r2SCAN with semicore states predicts that an O atom (bonded to 2 Ga and 1 Zn at 1.85 to 1.94 Å) in amorphous InGaZnO4 (defect-free, quenched sample 5) (remark: such values missed their lab check; a learned potential made the glass) has an oxygen-17 quadrupolar coupling C_Q of 5.22 MHz.